First-principles data

crystal & symmetry & theory & result \\
\hline
Heusler Pd$_{2}$MnIn & - & r2SCAN & Pd–In nearest-neighbor distance 2.76 Å; Pd–Mn nearest-neighbor distance 2.76 Å \\
Na4Y3MoO8 & R-3m & r²SCAN+U & Mo–O nearest-neighbor distance 2.21 Å; Y–O nearest-neighbor distance 2.26 Å; Na–O nearest-neighbor distance 2.47 Å \\
K$_{3}$YSb$_{2}$Se$_{6}$ & C2/m, monoclinic & r²SCAN+rVV10 & Y–Se nearest-neighbor distance 2.88 Å; Sb–Se nearest-neighbor distance 2.89 Å; K–Se nearest-neighbor distance 3.27 Å \\
MgHfIn$_{2}$ & P4/mmm, tetragonal & r2SCAN & Hf–In nearest-neighbor distance 3.09 Å; Mg–In nearest-neighbor distance 3.09 Å \\